Simulation summary

compound; space group; system; theory; result
InBi; P21/m; 2/2 superlattice; DFT (PBEsol); "mean bond length at the Bi site for 6-fold coordination 3.284 angstrom; mean bond length at the In site for 6-fold coordination 3.237 angstrom"
ZrWSe4; R3m; 1/1 superlattice; r2SCAN+rVV10; "C33 43.63 GPa; C44 11.03 GPa; VRH Poisson's ratio 0.268"
MnCoFe2; P4/mmm; 4 + 4 superlattice; DFT (PBEsol); volume 10.8 Å³/atom
Ti3Sn; Pm-3m; -; TM; calculated bandgap 0.00 eV